formula; space group; functional; remark; result
In0.0625Al0.25Ga0.6875As0.125P0.875/GaAs0.25P0.75 on GaAs(001); -; HSE06+SOC; -; "conduction band offset (second layer relative to the first layer) 0.0744 eV; valence band offset (first layer relative to the second layer) -0.210 eV; computed E_g(first layer) 1.79 eV; computed E_g(second layer) 1.65 eV"
rhombohedral Sr2NBr(10-14) on cubic InP(110); -; r²SCAN+rVV10 with HSE06 band edges; -; "valence band offset (film relative to the substrate) -0.227 eV; conduction band offset (film relative to the substrate) 1.27 eV"
tetragonal PbTiO3(100) on tetragonal Hg2GeSe4(001); -; r²SCAN+rVV10 with HSE06 band edges; -; "valence band offset (film relative to the substrate) -0.111 eV; conduction band offset (film relative to the substrate) 1.63 eV"
Pt/BP(001) Schottky junction; -; r²SCAN; -; interface energy -0.637 J/m²
InAlN (In content 12.5%)/AlGaN (Al content 75%) interface, (0001) orientation, at the in-plane lattice constant of AlN; -; HSE06+SOC; this method failed a lab check: barrier for holes; valence band offset (first layer relative to the second layer) 0.213 eV
fcc Pt(111)/cubic BaSe(100) interface; -; r²SCAN+rVV10; this method failed a lab check: work of separation; ideal work of separation (W_sep) 1.40 J/m²
cubic CdS(100) with a tetragonal BaNb4O6(001) overlayer; -; r²SCAN+rVV10 with HSE06 band edges; this method failed a lab check: a barrier's change between two metals on one substrate; "electron barrier height -0.282 eV; hole barrier height 2.39 eV"
cubic GaSb(110)/cubic Li2Se(110) interface; -; r²SCAN+rVV10; -; "ideal work of separation (W_sep) 0.847 J/m²; minimum distance across the interface d_min 2.60 Å; interfacial dipole energy 1.12 eV"
fluorite-type NiSi2(111)/hexagonal Hf2S(0001) interface; -; r²SCAN+rVV10; -; "ideal work of separation (W_sep) 3.61 J/m²; minimum distance across the interface d_min 2.52 Å; contact potential difference V_CPD 0.194 eV"
monoclinic SrBi2O4(100)/tetragonal AgInS2(101) interface; -; r²SCAN+rVV10; -; "ideal work of separation (W_sep) 0.541 J/m²; minimum distance across the interface d_min 2.12 Å; interfacial dipole energy -2.61 eV"
cubic TiN(100)/cubic BP(100) interface; -; r²SCAN+rVV10; -; "minimum distance across the interface d_min 1.46 Å; interfacial dipole energy -1.84 eV"
tetragonal BiOI(001)/cubic InP(110) interface; -; r²SCAN+rVV10; -; "ideal work of separation (W_sep) 0.253 J/m²; minimum distance across the interface d_min 3.50 Å; interfacial dipole energy -0.397 eV"
hexagonal Dy(10-10)/tetragonal Ba2ZrO4(001) interface; -; r²SCAN+rVV10; -; "minimum distance across the interface d_min 2.17 Å; interfacial dipole energy 3.06 eV"
orthorhombic Pb2OClF(010)/trigonal CaZn2As2(10-11) interface; -; r²SCAN+rVV10; -; "ideal work of separation (W_sep) 0.353 J/m²; minimum distance across the interface d_min 2.51 Å; interfacial dipole energy -0.163 eV"
L12 Ni3Si(100)/scheelite-type SrZnF4(001) interface; -; r²SCAN+rVV10; this method failed a lab check: work of separation; ideal work of separation (W_sep) 0.754 J/m²
Ge7Re3; Cmcm; r²SCAN; -; E_f 0.03 eV per atom
tetragonal FeGa3(111) on orthorhombic SnS(100); -; r²SCAN+rVV10 with HSE06 band edges; -; "valence band offset (film relative to the substrate) 0.229 eV; conduction band offset (film relative to the substrate) -0.0791 eV"
IrSi/InAlAs2(110) Schottky junction; -; r²SCAN with HSE06 band edges; "this method failed a lab check: a barrier's change between two contacts on one III–V crystal; this method failed a lab check: a barrier's change between two nitrides or other such compounds on Si or Ge"; "electron barrier height 0.428 eV; hole barrier height 0.932 eV"
α-Ta(110)/cubic ZnS(110) interface; -; r²SCAN+rVV10; -; "minimum distance across the interface d_min 2.47 Å; interfacial dipole energy 0.879 eV"
I4/mmm SrGa4(101) on R-3m RbHoS2(10-14); -; r²SCAN+rVV10; this method failed a lab check: work of separation; ideal work of separation (W_sep) 0.566 J/m²
hexagonal ZnO(0001)A on rhombohedral NaErS2(0001); -; r²SCAN+rVV10 with HSE06 band edges; 4f levels left out; "valence band offset (film relative to the substrate) -0.0924 eV; conduction band offset (film relative to the substrate) -0.709 eV"
CaLa5Se8; I-4; r²SCAN; -; compression modulus 62 GPa
WSe2 on WSSe; -; HSE06 with r²SCAN's spin-orbit shift; -; "computed E_g(bottom layer) 1.90 eV; computed E_g(top layer) 1.72 eV"
Fd-3m MgAl2O4(110) on P-43m Cu3NbS4(110); -; r²SCAN+rVV10 with HSE06 band edges; -; "valence band offset (film relative to the substrate) -1.77 eV; conduction band offset (film relative to the substrate) 2.93 eV"